Computed values

* 4H-silicon carbide [P6$_{3}$mc], vanadium at the Si position, at the k site of Si, total magnetic moment 0 μ_B for q = +1 and 1 μ_B for q = 0: DFT-r2SCAN (remark: such values missed their lab check) relaxation energy in charge state +1, from the equilibrium geometry of charge state 0 0.32 eV, mean number of phonons emitted (Huang–Rhys factor) on relaxing in charge state +1 from the charge 0 geometry 3.7, energy of the effective phonon mode at charge +1, 1D configuration coordinate for the +1/0 transition 78 meV, relaxation energy in charge state 0, from the equilibrium geometry of charge state +1 0.32 eV, mean number of phonons emitted (Huang–Rhys factor) on relaxing in charge state 0 from the charge +1 geometry 3.7, energy of the effective phonon mode at charge 0, 1D configuration coordinate for the +1/0 transition 77 meV
* interstitial N at the coincidence interface of C54 TiSi2(001) with Ta-terminated WC-type TaN(0001), one solute atom in 1.38 nm², cells matched 7:19 at the surfaces, in-plane twist 4.2°, TaN strains -1.2% and -1.8%, abc setting ordered shortest to longest: DFT-r2SCAN (remark: not checked against measurements; an idealized interface, with no sites tried inside the TaN; the host has moments that may be an artifact; the conductor would break within itself first) free surface segregation energy, bulk TiSi$_{2}$ interstitial site → TiSi$_{2}$ fracture surface (negative when surface-bound) -2.44 eV
* IGZO [P2/m], W–vacancy complex (W$_\text{In}$–Va$_\text{Ga}$), Ga and Zn ordered in rows, charge +1, spin 1/2, on the In site with 6 O at a mean 2.19 Å, about C1 symmetry, nucleus: O with 2 Ga at 1.88 to 1.91 Å and 1 Zn at 2.00 Å, 2.59 Å from the atom with the most spin: DFT-HSE06 (remark: not fully relaxed) ¹⁷O Fermi contact term -7.08 MHz, electron–nuclear dipolar coupling constant T for ¹⁷O (A∥ = A$_{iso}$ + 2T) -6.80 MHz, ¹⁷O nuclear quadrupole coupling e²Qq/h 4.98 MHz, asymmetry of the EFG tensor 0.58, ∫(ρ↑ − ρ↓) dV over the atom's Voronoi cell 0.034 electrons, PAW-sphere s spin population of the atom 0.001 electrons
* free pair of neutral silver and indium atoms, lowest state found, referenced to the free atoms: scalar-relativistic Hartree-Fock (remark: not checked against measurements) interaction energy at a separation of 0.8 Å 646.7 eV, interaction energy at a separation of 0.9 Å 408.7 eV, interaction energy at a separation of 1 Å 264.9 eV, interaction energy at a separation of 1.1 Å 174.7 eV, interaction energy at a separation of 1.2 Å 116.2 eV, interaction energy at a separation of 1.3 Å 76.04 eV
* gas-phase dissociative ionization e⁻ + Si(NEt2)(OMe)3 → Si(NEt2)(OMe)2⁺ + OCH3 + 2 e⁻: ωB97M-V//ωB97X-D3(BJ) (remark: not checked against measurements) thermochemical threshold at 0 K 10.69 eV
* gas-phase reaction B(vinyl)3 → BH(vinyl)2 + C2H2: transition-state theory on CCSD(T)//PBE0-D3(BJ) (remark: not checked against measurements) log10 of the high-pressure-limit rate constant in s⁻¹ at 200 °C -8.7, log10 of the high-pressure-limit rate constant in s⁻¹ at 300 °C -4.6, log10 of the high-pressure-limit rate constant in s⁻¹ at 400 °C -1.7
* Wulff-shaped particle of θ (C2/m) Al2O3, bare, from bulk and surface energies alone: r2SCAN on r2SCAN+rVV10 geometries (remark: the same calculation in r2SCAN+rVV10 missed its lab check) equivalent sphere diameter below which it is more stable than the α (corundum, R-3c) phase (at that phase's density) 5.8 nm
* gas-phase reaction Ti(CH3CH(CH3)O)4 → Ti(CH3CH(CH3)O)3(CH3) + CH3CHO: transition-state theory on ωB97M-V//PBE0-D3(BJ) with Lindemann falloff (remark: this method missed its lab check on main-group rates) log₁₀ of the unimolecular rate constant k$_{uni}$ (s⁻¹) at 300 °C in 100 Pa of N$_{2}$ -7.8
* WSi2 [I4/mmm], (211) surface, outer planes as cut: Si/W/Si/Si at depths of 0.0/0.5/1.0/1.4 Å, axes: 3.2 × 3.2 × 7.9 Å: RPBE//rev-vdW-DF2 (remark: not checked against measurements) work function Φ 4.48 eV [experiment: WSi2 (I4/mmm): work function = 4.62 eV]
* MoO$_{2}$Cl$_{2}$/RuAl(110), clean surface, coverage 1.00 per nm², reacted: split into MoOCl2 (on Al and Ru) and O (on Al and Ru), 1 Mo-O bond opened: vdW-DF2 (remark: the same calculation in r2SCAN+rVV10 missed its lab check; other products may be lower) energy change on reactive adsorption of the gas-phase molecule (negative if exothermic) -2.15 eV
* germanium [Fd$\bar{3}$m], Sb replacing Ge at a full screw dislocation, Burgers vector 1/2⟨110⟩, line along ⟨110⟩, core structure: glide set, reconstructed with a double period, one defect per 16.1 Å of line: DFT-r2SCAN (remark: this method missed its lab check in Si; the clean dislocation would itself be charged) defect–dislocation interaction energy at defect charge q = +1, with attraction counted as positive 0.25 eV
* gas-phase dissociative ionization e⁻ + 1-C4H8 → CH3CH2CHCH⁺ (rearranged) + H + 2 e⁻, parent molecule: 1-butene: ωB97M-V//ωB97X-D3(BJ) thermochemical threshold at 0 K 11.76 eV